Simulation summary

Crystal; Space group; Theory; Average volume per atom [Å3/atom]
Ba3BeN2S; P4/mmm, no. 123; LAK; 25.1
Mg2Cd4SeSTe4; C2; PBEsol0+SOC; 27.3
AgScPbO4; I-4, no. 82; DFT-HSE06; 19.0
Ta2NbSi; Ama2, no. 40; HSE12s; 16.5